Simulation summary

amorphous HfO2 on an amorphous In3GaZn2O8 substrate, added N atom (bonded to 1 H at 1.02 Å, 1 Zn at 1.96 Å and 2 Hf at 2.12 to 2.19 Å; at the interface) at an O vacancy with added NH (charge 0; 0.1 Å into the amorphous In3GaZn2O8 from the interface) in a stack; r²SCAN ΔSCF on HSE06 geometries (remark: atoms' shifts narrowly missed their lab check; one small model of the interface; a lower structure may be missing); core-level N 1s binding energy (on a scale that puts the mean O 1s line of the amorphous HfO2 at 531 eV, calibrated to one measured line of each element): 397.35 eV
pristine β-Si3N4(0001), O atom (in C12H9Co2O6; bonded to C, and to Si of the surface; O-C 1.32 Å, O-surface Si 1.69 Å; one of 2 alike) of reacted dicobalt hexacarbonyl tert-butylacetylene (split into C12H9Co2O6 (on N and Si) and H (on N)), adsorbed at a surface density of 0.67 × 10¹⁴ per cm²; r²SCAN on r²SCAN+rVV10 geometries (remark: the surface is metastable, as it has a lower form; other products may be lower); Bader effective charge of oxygen in the ground state: -1.39 e; atoms-in-molecules (AIM) charge on O with the core vacancy present and its charge counted: -0.82 e; ΔN_Bader of the adsorbate (core-hole state minus ground state, overestimates charge transfer): 0.30; spread of initial-state O 1s binding-energy shifts over like sites (maximum minus minimum): 0.39 eV
Si(100)-(2×1):Cl with Cl–Si–Si–Cl dimers, surface Cl atom (bonded to Al of the adsorbate; 2.7 Å above the adsorbate-free surface's top heavy atom) beside reacted AlHMe2 (split into CH4AlCl (with Cl from the slab, on Cl) and CH3 (on Si)), adsorbed at a surface density of 0.85 × 10¹⁴ per cm²; r²SCAN+rVV10 (remark: other products may be lower); Cl–Al bond length to the adsorbate: 2.12 angstrom
gaseous WO2(NMe2), name: (dimethylamido)dioxotungsten; binary-encounter-Bethe (BEB) theory on G0W0 levels//ωB97X-D3(BJ) (remark: not checked against measurements); total electron impact ionisation cross-section at 10 eV: 0.101 Å²; total electron impact ionisation cross-section at 12 eV: 0.590 Å²; total electron impact ionisation cross-section at 15 eV: 2.11 Å²; total electron impact ionisation cross-section at 20 eV: 5.48 Å²; total electron impact ionisation cross-section at 30 eV: 10.4 Å²; total electron impact ionisation cross-section at 50 eV: 14.7 Å²